Within DFT-r2SCAN, the point defect Au_Cd in zinc-blende CdS in #216 (remark: the spin is unsure; this charge state isn't settled) is found to have an Au local moment for q = +2 (PAW sphere) of 0.24 Bohr magnetons.